| compound | space group | method | remark | excess enthalpy over a mechanical mixture of Immm Sr2Cu3O5 and Immm Sr2Cu3S5 [meV/atom] |
|---|---|---|---|---|
| Sr2Cu3S2O3 | Imm2 | DFT (LDA) | doubtful: the cell and its end members may not have kept one structure | 161.0 |